{"formula": "HgCdPCl2", "sg": "C2/m", "xc": "r²SCAN+rVV10", "valence-band separation Ev1 − Ev2 [eV]": 0.42}